According to rev-vdW-DF2, the bond scission of adsorbed CH3C(CH)CH3 that gives CH3C(C)CH3* and H* on molybdenum (110) (remark: not checked against measurements) has a reaction energy (each species adsorbed separately) of -0.44 eV.
At the LDA on r²SCAN+rVV10 geometries level, a free-standing (10-10) film of 6 cation layers cut from wurtzite (P63mc) GaN (2×1 cell, with 3 H2O taken up on each face per 33 Å² cell) (remark: the same calculation in r2SCAN+rVV10 missed its lab check) shows a surface energy (mean of both faces, relative to the crystal and free H2O at 0 K) of -1.16 J/m² and an energy change from the bare film (per H2O taken up, negative if favorable) of -2.113 eV.